Calculated properties

hydroxylated monoclinic HfO2(-111), with 2.3 terminal OH and 2.3 bridging OH per nm², MoO2Cl2 adsorbed on a full inhibitor layer of (dimethylamino)trimethylsilane (bound by SiMe3(NMe2) + H* → SiC3H9* + C2H7N; 3.1 per nm²), less one molecule per cell,, 1.31 nm² cell by transition-state theory on ωB97M-V//r2SCAN+rVV10 (remark: not checked against measurements; the reference layer relaxed to a lower form; with estimated vibrations) → Arrhenius activation energy of molecular desorption (400 °C) 1.92 eV, log10 of the rate constant of molecular desorption in s⁻¹ (250 °C) -1.4, log10 of the rate constant of molecular desorption in s⁻¹ (400 °C) 2.7, log10 of the rate constant of molecular desorption in s⁻¹ (550 °C) 5.3